Simulation summary

compound & space group & method & result \\
\hline
CuHfNS & R-3m & PET-OMat-S (machine-learned potential) & polycrystalline shear modulus in the Voigt-Reuss-Hill approximation 51.17 GPa; isotropic Young's modulus in the Voigt–Reuss–Hill (VRH) scheme 136.9 GPa; elastic stiffness coefficient c$_{11}$ 216.1 GPa; elastic stiffness coefficient c$_{12}$ 141.7 GPa; elastic stiffness coefficient c$_{13}$ 87.25 GPa; elastic stiffness coefficient c$_{33}$ 207.3 GPa \\
CdAg$_3$ & No. 221 & MACE-MPA-0 (machine-learned potential) & polycrystalline shear modulus in the Voigt-Reuss-Hill approximation 22.48 GPa; isotropic Young's modulus in the Voigt–Reuss–Hill (VRH) scheme 61.18 GPa; elastic stiffness coefficient c$_{11}$ 86.99 GPa; elastic stiffness coefficient c$_{12}$ 66.47 GPa; elastic stiffness coefficient c$_{44}$ 37.72 GPa; ν$_{VRH}$ 0.361 \\
Sr$_2$Bi$_2$O$_7$ & No. 12 & SevenNet-0 (machine-learned potential) & polycrystalline shear modulus in the Voigt-Reuss-Hill approximation 12.96 GPa; isotropic Young's modulus in the Voigt–Reuss–Hill (VRH) scheme 36.07 GPa; ν$_{VRH}$ 0.392; longitudinal wave velocity of the polycrystalline aggregate 3.724 km/s; polycrystalline shear wave velocity 1.572 km/s; Debye temperature Θ$_D$ from the average sound velocity 194.0 K \\
NaLi2Rh3Te6 & R-3 & MACE-MPA-0+D3(BJ) (machine-learned potential) & polycrystalline shear modulus in the Voigt-Reuss-Hill approximation 26.06 GPa; isotropic Young's modulus in the Voigt–Reuss–Hill (VRH) scheme 68.84 GPa; elastic stiffness coefficient c$_{11}$ 110.4 GPa; elastic stiffness coefficient c$_{12}$ 58.69 GPa; elastic stiffness coefficient c$_{13}$ 49.29 GPa; elastic stiffness coefficient c$_{33}$ 67.09 GPa \\